Simulation summary

- Ni3Al2ZnGa (C2/m): SCAN (remark: doubtful: it includes the strain energy of another functional's geometry) Ni3Zn3Ga–Ni3Al3Ga mixing energy (R-3m endmembers as reference) -2.239 meV/atom